{"formula": "a-In–Ga–Zn–O with cation ratio In:Ga:Zn = 4:1:1", "case": "In atom (bonded to 5 O; to 6 O without the defect; 2.56 Å from the defect) at an O vacancy holding one H (charge +1; as H on metal; the missing O was bonded to 2 In, 1 Ga and 1 Zn; nearest metals Ga at 2.0 Å, Zn at 2.2 Å, In at 2.4 Å, In at 2.6 Å and In at 2.8 Å)", "xc": "HSE06 on r2SCAN geometries", "remark": "such values missed their lab check, which had only other elements; a learned potential made the glass", "quadrupole coupling C_Q of ¹¹⁵In [MHz]": 196}
{"formula": "In2O3 in the amorphous state", "case": "In atom (bonded to 5 O at 2.07 to 2.32 Å) (the lower in coupling of 2 such), defect-free, quenched sample 2", "xc": "DFT-r2SCAN", "remark": "such values missed their lab check, which had only other elements; a learned potential made the glass", "quadrupole coupling C_Q of ¹¹⁵In [MHz]": -223, "field-gradient asymmetry η": 0.68}